Computed values

second transition state for cleavage of the Al–N bond in the AlN cluster model AlF₂(H₂O)-NHAl(OH)₂(H₂O) by HF₂⁻ in water, 3 further explicit waters, etchant at 1 mol/L, a path on which the metal first binds the new group; at this point: Al-F forms by ωB97M-V/SMD//B3LYP-D4 -> Al-N Wiberg bond order (bond to the leaving group) 0.40, intrinsic atomic orbital charge on the central Al 1.53 e, intrinsic atomic orbital charge on the leaving N -1.05 e, Al-F Wiberg bond order (forming bond) 0.10
the second transition state in the aqueous cleavage of the Al-N bond of AlCl2(H2O)-NHAl(OH)2(H2O) (a cluster model of AlN) by HF2⁻, 3 further explicit waters, etchant at 1 mol/L, a path on which the metal first binds the new group; at this point: Al-F forms and 2 H transfers by ωB97M-V/SMD//B3LYP-D4 -> Al-N Wiberg bond order (bond to the leaving group) 0.49, intrinsic atomic orbital charge on the central Al 1.25 e, intrinsic atomic orbital charge on the leaving N -1.06 e, Al-F Wiberg bond order (forming bond) 0.12
intermediate formed during Al–N scission of the AlN model cluster Al(NH₂)₂(NH₃)-NHAl(NH₂)₂(NH₃) by aqueous H₃PO₄, 3 further explicit waters, etchant at 1 mol/L, a path on which the metal first binds the new group; at this point: with the bond whole and a new group other than water on the metal by ωB97M-V/SMD//B3LYP-D4 -> Al-N Wiberg bond order (bond to the leaving group) 0.44, intrinsic atomic orbital charge on the central Al 1.38 e, intrinsic atomic orbital charge on the leaving N -0.99 e